Calculated properties

Compound	Space group	System	Theory	Result	experiment
Cr3Ru3P2	Pm	(010) in-plane biaxial strain of +1%	PBEsol	density of states within about 0.2 eV of the Fermi level 0.891 states/eV per atom; energy relative to the unstrained cell 3.450 meV/atom; mean in-plane stress, positive in tension 4.248 GPa	-
cubic perovskite SrMnO3	-	pressure: 4.5 GPa	LDA	density of states within about 0.2 eV of the Fermi level 0.494 states/eV per atom; spin polarisation near the Fermi level 80.41 %; largest spin moment on one atom 2.394 μB	SrMnO3 (cubic, Pm-3m) at ambient pressure: ordered moment = 2.6 μB (for Mn, 77 K)
W4FeNiB4	C2/m	-	r²SCAN	density of states within about 0.2 eV of the Fermi level 0.367 states/eV per atom	-
LuYCo4	F-43m	-2% uniaxial strain along [110]	PBE	density of states within about 0.2 eV of the Fermi level 1.104 states/eV per atom; spin polarisation near the Fermi level -65.98 %; largest spin moment on one atom 1.156 μB; energy relative to the unstrained cell 1.784 meV/atom; uniaxial stress, positive in tension -1.850 GPa	-